HSE06@PBE gives a nanosheet of ordered In<sub>0.75</sub>Ga<sub>0.25</sub>Te<sub>0.25</sub>Se<sub>0.75</sub> (#8) (2L) a calculated band gap E<sub>g</sub> of 1.56 eV. DFT (PBEsol) gives PbSnSe<sub>2</sub> (#123) a highest phonon frequency at q = 0 for the cell used in the calculation of 102.2 cm-1. DFT (PBEsol) predicts that neutral V<sub>Si</sub> (site 2 of 2) in ordered Hf<sub>0.5</sub>Zr<sub>0.5</sub>SiO<sub>4</sub> (#119) (36-atom cell, μ<sub>i</sub> = μ<sub>i</sub>(pure element)) (remark: doubtful: it includes the strain energy of another functional's geometry) has an E<sub>form</sub> of 15.28 eV. DFT (PBE) gives the (1 0 0) ordered Al<sub>0.75</sub>In<sub>0.25</sub> surface (#139) (film 4.2 angstroms in thickness) a calculated band gap E<sub>g</sub> of 0.00 eV.